Task: estimate the r2SCAN result for K2ThW3O12 in No. 166.
Answer: mean electron effective mass 1.50 m_e

Q: What does r2SCAN give for CaLaIn in No. 194?
A: The field gradient Vzz (Ca) is -0.15 ×10²¹ V/m², the field gradient's asymmetry (Ca) is 0.00, the quadrupole coupling size (Ca) is 0.145 MHz, the highest NQR line (Ca) is 0.031 MHz, the field gradient Vzz (La) is -5.43 ×10²¹ V/m² and the field gradient's asymmetry (La) is 0.00.

Task: estimate the r2SCAN result for Y4Rh in Pm.
Answer: volume 29.0 Å³/atom

Q: What does r2SCAN give for CaAg2ZrF8 in No. 47?
A: The formation energy is -3.10 eV/atom.

Task: estimate the r2SCAN+rVV10 result for C17H18O4S in No. 4.
Answer: mean electron effective mass 8.80 m_e

Q: What does r2SCAN give for PrBi2O4I in No. 123?
A: The mean Bader charge (Pr) is 2.26 e, the mean Bader charge (Bi) is 1.83 e, the mean Bader charge (O) is -1.32 e and the mean Bader charge (I) is -0.65 e.

Task: estimate the r2SCAN result for CaZn3Ga2 in Immm.
Answer: mean Bader basin volume (Ca) 13.5 Å³, mean Bader basin volume (Zn) 18.2 Å³ and mean Bader basin volume (Ga) 20.8 Å³

Q: What does r2SCAN+rVV10 give for iodine heptafluoride in No. 41?
A: The nearest neighbours (I–F) is 1.82 Å.

Q: What does r2SCAN give for La3Zn3Ge2SbO14 in P321?
A: The distance to the next valence band is 0.00 eV.

Task: estimate the r2SCAN result for Mn6BP in No. 5.
Answer: states at the Fermi level 0.54 per eV per atom

Task: estimate the r2SCAN result for Ba6RhAg2Au in No. 14.
Answer: states at the Fermi level per eV per atom of its element (Ba 5d) 0.68, states at the Fermi level per eV per atom of its element (Rh 4d) 0.13, states at the Fermi level per eV per atom of its element (Ag 4d) 0.015 and states at the Fermi level per eV per atom of its element (Au 5d) 0.024

Task: estimate the r2SCAN with spin–orbit coupling result for Zr2CrPt9 in No. 123.
Answer: orbital moments (spins along c, Zr) -0.008 μB, orbital moments (spins along c, Cr) 0.053 μB, orbital moments (spins along [110], Zr) -0.009 μB and orbital moments (spins along [110], Cr) 0.065 μB